DFT results

We ran r2SCAN+rVV10 on S substituting for O at the 180° domain wall on (21-30) in wurtzite ZnO (IDB* with kinks 2.5 u.c. apart, migration step = shift of the existing kinks, q = 0, A_wall = 89 Å² per defect) and found that its shortest bond of S (at its best place at the wall) is 2.24 Å, its Bader charge of S (at its best place at the wall) is -1.00 e, its shortest bond of S (in its preferred domain) is 2.24 Å and its Bader charge of S (in its preferred domain) is -1.00 e.